Calculated properties

[DFT (r2SCAN)] GdV6Sn6 (P6/mmm): mean phonon frequency (Gd) = 106 cm-1, mean phonon frequency (V) = 209 cm-1, mean phonon frequency (Sn) = 129 cm-1
[r2SCAN+rVV10] tetragonal ordered Mg0.25Hg0.75Se (I-42m, tetragonal): mean phonon frequency (Mg) = 245 cm-1, mean phonon frequency (Hg) = 57 cm-1, mean phonon frequency (Se) = 143 cm-1
[r2SCAN+rVV10] Ca4P2Te (Fd-3m), at 300 K: lattice thermal conductivity = 3.4 W/(m K), isotopically pure lattice thermal conductivity = 3.5 W/(m K), lattice thermal conductivity in 100 nm grains = 2.4 W/(m K), lattice thermal diffusivity = 2.9 mm²/s, isochoric heat capacity = 1.17 MJ/(m³ K), heat capacity weighted anharmonic linewidth percent of frequency = 1.6
[DFT (r2SCAN)] orthorhombic LiBeN2H5F4 (Pna2_1, orthorhombic): powder d = 0.32 pm/V, largest d with pump and harmonic polarised alike = 0.48 pm/V, Miller ratio = 0.304 pm/V
[DFT (r2SCAN)] monoclinic lanthanum manganese titanium sulfide (La2MnTiS6) (P2_1/c, monoclinic): calculated least direct gap = 0.93 eV
[DFT (r2SCAN)] triclinic ordered Zr0.5Ti0.5O2 (P1, triclinic): static permittivity = 29.4; vs measured: Zr0.5Ti0.5O2 (alpha-PbO2 type, Pbcn): static permittivity 42.4 (ceramic, at 8.3 GHz)
[r2SCAN+rVV10] beta-HfNBr, at T = 600 K: median speed (heat carriers along the worst direction) = 1.4 km/s, median lifetime (heat carriers along the worst direction) = 48 ps
[DFT (r2SCAN)] tetragonal niobium nickel silicide (Nb4NiSi) (P4/mcc, tetragonal): mean phonon frequency (Nb) = 167 cm-1, mean phonon frequency (Ni) = 228 cm-1, mean phonon frequency (Si) = 353 cm-1